{"compound": "CsHICl", "space_group": "P4/mbm", "method": "r²SCAN+rVV10", "formation energy per atom [eV atom⁻¹]": -1.20}
{"compound": "Mg3CAs", "space_group": "#221", "method": "PBE", "density [g/cm^3]": 3.20, "energy above the convex hull of competing phases [meV/atom]": 256, "E_coh [eV atom⁻¹]": 3.12, "N(EF) [per eV per atom]": 0.78}
{"compound": "SrHBr", "space_group": "#129", "method": "HSE06", "theoretical smallest valence-to-conduction band separation at the same k-point [eV]": 4.82}
{"compound": "Sb(SO4)F", "space_group": "#2", "method": "r²SCAN+rVV10, calibrated", "¹²¹Sb Mössbauer isomer shift [mm/s]": -8.21}